{"compound": "Mg4S2SeTe", "space_group": "P-4m2, tetragonal", "method": "DFT-PBEsol", "θD from the mean sound velocity [K]": 254.4}
{"compound": "FePdSe4", "space_group": "P21/c, monoclinic", "method": "DFT-PBEsol", "θD from the mean sound velocity [K]": 354.1}
{"compound": "chalcopyrite BeGeN2", "method": "DFT-PBEsol", "θD from the mean sound velocity [K]": 851.6}
{"compound": "KHfS2", "space_group": "R-3m, rhombohedral", "method": "DFT (LDA)", "θD from the mean sound velocity [K]": 335.8}
{"compound": "Mg2CdHgSe4", "space_group": "I-42m, tetragonal", "method": "DFT-PBEsol", "θD from the mean sound velocity [K]": 187.8}
{"compound": "CrVO4-type GaPO4", "space_group": "Cmcm", "system": "on the lattice of AlPO4", "method": "DFT-PBEsol", "θD from the mean sound velocity [K]": 676.3}
{"compound": "MoRu2Ni", "space_group": "P4/mmm, tetragonal", "method": "DFT-r2SCAN", "θD from the mean sound velocity [K]": 516.4}
{"compound": "Pd2PtAuZn", "space_group": "Cmcm, orthorhombic", "method": "DFT-PBEsol", "θD from the mean sound velocity [K]": 261.4}
{"compound": "MoNi2Ga", "space_group": "P4/mmm, tetragonal", "method": "DFT-r2SCAN", "θD from the mean sound velocity [K]": 443.0}
{"compound": "KAlSe2", "space_group": "I-42d, tetragonal", "method": "DFT-PBEsol", "θD from the mean sound velocity [K]": 162.8}
{"compound": "CsNa2SbSe4", "space_group": "I-42m", "method": "DFT-PBEsol", "θD from the mean sound velocity [K]": 143.3}
{"compound": "SiSe", "space_group": "Fm-3m, cubic", "method": "rev-vdW-DF2", "θD from the mean sound velocity [K]": 397.0}
{"compound": "Zr3SiAs", "space_group": "Cmcm, orthorhombic", "method": "DFT-PBEsol", "θD from the mean sound velocity [K]": 322.9}
{"compound": "SrPb2Te3", "space_group": "P-3m1, trigonal", "method": "DFT-r2SCAN", "θD from the mean sound velocity [K]": 186.5}
{"compound": "CuCd2ScTe4", "space_group": "I-42m, tetragonal", "method": "GAM", "θD from the mean sound velocity [K]": 159.3}
{"compound": "Ca2Ag2STeF2", "space_group": "P4mm, tetragonal", "method": "r2SCAN+rVV10", "θD from the mean sound velocity [K]": 301.2}
{"compound": "RhAgCu6", "space_group": "Pmm2, orthorhombic", "method": "PET-OMat-S (machine-learned potential)", "θD from the mean sound velocity [K]": 306.3}
{"compound": "ordered MnAl1.5Ga1.5", "space_group": "Cmm2, orthorhombic", "method": "PET-OMat-S (machine-learned potential)", "θD from the mean sound velocity [K]": 419.6}
{"compound": "Mg2LuSbO6", "space_group": "R3, rhombohedral", "method": "BEEF-vdW", "θD from the mean sound velocity [K]": 529.1}
{"compound": "PdSi", "space_group": "Pm-3m, cubic", "system": "at 3 GPa", "method": "PET-MAD-S 1.6 (machine-learned potential)", "θD from the mean sound velocity [K]": 277.2}
{"compound": "ordered NbW0.5Mo0.5", "space_group": "P4/mmm, tetragonal", "method": "DFT-PBEsol", "θD from the mean sound velocity [K]": 357.6}
{"compound": "RbCdCl2Br", "space_group": "P4/mmm, tetragonal", "method": "DFT-r2SCAN", "θD from the mean sound velocity [K]": 211.4}
{"compound": "InAl4P4Sb", "space_group": "Imm2, orthorhombic", "system": "in the unit cell of InAl4P4As", "method": "DFT-r2SCAN", "θD from the mean sound velocity [K]": 408.1}
{"compound": "La2YBiTe2", "space_group": "Imm2, orthorhombic", "method": "DFT-PBEsol", "θD from the mean sound velocity [K]": 207.9}